Simulation summary

HSE06 + spin-orbit coupling run on Ga2AlTe3 [C2/m], conduction-band electrons finished: thermoelectric power at 600 K and a carrier density of 1e+18 cm⁻³ = -636 μV/K, thermoelectric power at 600 K and a carrier density of 1e+19 cm⁻³ = -439 μV/K, thermoelectric power at 600 K and a carrier density of 1e+20 cm⁻³ = -253 μV/K, thermoelectric power at 600 K and a carrier density of 1e+21 cm⁻³ = -110 μV/K
r2SCAN + spin-orbit coupling run on Mg2ZnN2 [C2/m] (remark: The undoped crystal's own electrons and holes change the coefficient by 10 μV/K or more up to 10¹⁹ per cm³ at 900 K, and the second set's often at heavier doping and lower temperature too. Those values hang on the gap, and on giving electrons and holes the same relaxation time. r2SCAN usually makes a gap too narrow. HSE06 gives these bands a gap of 1.71 eV) finished: ratio of electrical conductivity to relaxation time at 600 K without doping = 0.00057 ×10¹⁸ per Ω m s, ratio of electrical conductivity to relaxation time at 900 K without doping = 0.028 ×10¹⁸ per Ω m s